{"compound": "W diffusion in bulk hcp Ru", "method": "DFT (r2SCAN)", "remark": "this method missed its lab check", "E_a (diffusion, incl. any defect formation) [eV]": 5.27}